Calculated properties

* Sr(BF$_{4}$)$_{3}$ [#176]: HSE06 calculated band-gap energy 0.00 eV
* RbSnSe2S [P-1]: HSE06 calculated band-gap energy 1.78 eV
* Ti$_{3}$Ir [#225]: r2SCAN calculated band-gap energy 0.00 eV; vs experimental value: Ti3Ir (A15, Pm-3n): band gap = 0 eV (a metal, no gap)
* Rb$_{2}$TcI$_{4}$Br$_{2}$ [#139]: HSE06 calculated band-gap energy 1.86 eV